Calculated properties

H interstitial in amorphous InGaZnO4 (cooling rate 3 K/ps), 168-atom sample no. 3, Fermi level at the conduction band minimum, against ½H2 / HISS (remark: a learned potential made the glass; not checked against measurements) / lowest defect formation energy over all sites, charge state +1 -0.54 eV / formation energy E_f at the most favorable site for charge -1, with the -1 state restricted to the hydride 0.43 eV / lowest formation energy over all sites for a hydroxyl next to two trapped electrons at charge -1 -0.20 eV